Computed values

| formula | theory | result |
|---|---|---|
| HCOOH* + F* → HCOO* + HF* on Mo(110) | harmonic transition-state theory on RPBE//rev-vdW-DF2 | log10 of the forward rate constant in s⁻¹ at 200 °C, per site at unit coverages 9.8; log10 of the forward rate constant in s⁻¹ at 300 °C, per site at unit coverages 10.3; log10 of the forward rate constant in s⁻¹ at 400 °C, per site at unit coverages 10.6; lg(k_rev/s⁻¹) at 300 °C, site-normalised, unit coverages 11.9 |
| reaction Ru(cyclo[C(C(CH3)2)CHCHC(CH3)CHCH])* → Ru* + cyclo[C(C(CH3)2)CHCHC(CH3)CHCH]* on Ru(10-11) | harmonic transition-state theory on RPBE//rev-vdW-DF2 | log10 of the forward rate constant in s⁻¹ at 200 °C -2.6; log10 of the forward rate constant in s⁻¹ at 300 °C 0.0; log10 of the forward rate constant in s⁻¹ at 400 °C 1.8; lg(k_rev/s⁻¹) at 300 °C, site-normalised, unit coverages -1.0 |